First-principles data

| formula | symmetry | system | functional | result |
|---|---|---|---|---|
| Ta2ZrCN2 | Pm | - | LDA | DOS near EF (about ±0.2 eV) 0.452 states/eV per atom |
| B2 PdIn | - | -1% axial strain in the [001] direction | PBEsol | min. optical phonon freq. at Γ (imag. as negative) 144.1 cm^-1 |